crystal & space group & functional & result \\
\hline
Mg6NiBi2 & P-62m & r²SCAN & width of the hyperbolic frequency range 0.70 eV; absorptive part ε_2 of the interband dielectric function averaged from 800 to 2500 nm 13 \\
Hf2NbPt & P4/mmm & r²SCAN & mean Bader charge on hafnium atoms 1.15 e; mean Bader charge on niobium atoms -0.47 e; mean Bader charge on platinum atoms -1.83 e \\
orthorhombic YNiZn₂ intermetallic & Cmcm, orthorhombic & r²SCAN & C44 45.9 GPa; C55 30.9 GPa; C66 34.5 GPa \\
SrRh2Si2 & Fddd & r²SCAN & ΔH_f -0.95 eV atom⁻¹ \\
tetragonal TaPd₉In₂ intermetallic & P4/mmm, tetragonal & r²SCAN & compression modulus 176 GPa \\
monoclinic potassium protactinium uranium telluride K₃PaU₂Te₆ & C2/m, monoclinic & r2SCAN+rVV10 & volume 36.0 Å³ per atom \\
orthorhombic cesium silver hafnium sulfide Cs₂Ag₂HfS₄ & C222, orthorhombic & HSE06 & calculated band gap 3.16 eV \\
rhombohedral cesium rubidium neptunium oxide CsRb₂Np₃O₁₂ & R-3m, rhombohedral & r2SCAN+SOC & valence-band spin splitting 0.00 meV; spin-splitting coefficient α_VB 0.00 eV Å; SOC-induced conduction-band spin splitting 0.00 meV; conduction-band spin-splitting constant α 0.00 eV Å \\
B2 GdCd & - & r²SCAN & compression modulus 57 GPa \\
trigonal Tl₆Si₂O₇ & P-3, trigonal & r²SCAN & bandgap pressure coefficient α_P -264 meV/GPa; calculated band gap volume deformation potential 5.40 eV; calculated logarithmic volume derivative of the minimum direct bandgap 5.67 eV; bulk modulus 20.4 GPa \\
monoclinic uranium scandium niobium carbide USc₂NbC₄ & P2/m, monoclinic & r²SCAN & plasma frequency 3.19 eV; root-mean-square Fermi velocity 3.28 ×10⁵ m/s; interconnect figure of merit ρλ 17.0 ×10⁻¹⁶ Ω m²; plasma frequency along the direction where it is lowest 2.61 eV; largest principal plasma frequency 3.50 eV; electrical resistivity times electron mean free path (ρ·λ) for transport along the best axis 14.7 ×10⁻¹⁶ Ω m² \\
Rb3KAu2As2 & Pm & r2SCAN+rVV10 & hole mass 14° off [101] 1.6 m0; hole mass 12° off [10−1] 2.9 m0; hole effective mass along b 3.5 m0 \\
orthorhombic ordered Cs₀.₅K₀.₅C & Pnma, orthorhombic & r2SCAN shifted to the HSE06 gap & refractive index at 589 nm for light polarized along a 1.67; refractive index n along [010] at λ = 589 nm 1.85; n (E ∥ c, λ = 589 nm) 1.67 \\
Ce2N2Te & I4/mmm & r²SCAN & C11 183 GPa; C12 53.6 GPa; C13 41.3 GPa; C33 107 GPa; C44 19.0 GPa; C66 78.3 GPa \\
tetragonal Y₃HfRu₄ intermetallic & P4/mmm, tetragonal & r²SCAN & partial DOS of Y 4d states at E_F per eV and Y atom 0.39; partial DOS of Hf 5d states at E_F per eV and Hf atom 0.35; partial DOS of Ru 4d states at E_F per eV and Ru atom 0.41 \\
hexagonal Mg₂CuIn intermetallic & P6₃/mmc, hexagonal & r²SCAN & unscreened intraband plasma energy 5.55 eV; lowest of the three principal unscreened plasma energies 4.31 eV; lowest plasmon frequency 12.18 eV; plasmonic quality factor −ε_1/ε_2 at 633 nm 0.19; percentage of solar radiation absorbed by an opaque slab 31 %; daylight transmittance of a 10 nm film 9 % \\
TmAcWO6 & P312 & r²SCAN & in-plane (ab) electron effective mass 3.2 m0; effective mass of electrons along the crystallographic c axis 1.6 m0 \\
cubic scandium lead carbide Sc₃PbC & Pm-3m, cubic & r²SCAN & occupation n_2p per C atom 3.5; normalized first moment of the occupied C 2p projected density of states about E_F -3.01 eV \\
MgAu5 & C2/m & r²SCAN & ρ × λ (worst axis) 11.5 ×10⁻¹⁶ Ω m² \\
monoclinic Ca₃Au₂Sn₂ intermetallic & C2/m, monoclinic & r²SCAN & average QTAIM atomic volume of Ca 15.1 Å3; average QTAIM atomic volume of Au 30.6 Å3; average QTAIM atomic volume of Sn 41.2 Å3 \\
Bi5O7F & P-1 & HSE06 & calculated band gap 3.67 eV \\
monoclinic rubidium barium niobium selenide RbBaNbSe₄ & P2₁/m, monoclinic & r2SCAN+rVV10 & electron effective mass along b 0.72 m0; electron effective mass in a direction tilted 18 degrees from the c axis 2.0 m0; m_n* at 18° to the bc-plane normal 3.4 m0 \\
orthorhombic potassium molybdenum sulfide K₂MoS₄ & Pnma, orthorhombic & r2SCAN+rVV10 & occupation n_3p per K atom 6.0; K 3p-band center vs. VBM (occupied states) -12.89 eV; occupation n_4d per Mo atom 4.9; occupation n_3p per S atom 4.6; S 3p-band center vs. VBM (occupied states) -1.88 eV \\
orthorhombic C₁₁H₁₀N₄O & Aea2, orthorhombic & r2SCAN+rVV10 & mean Bader charge on carbon atoms 0.45 e; mean Bader charge on hydrogen atoms 0.17 e; mean Bader charge on oxygen atoms -1.25 e; mean Bader charge on nitrogen atoms -1.33 e \\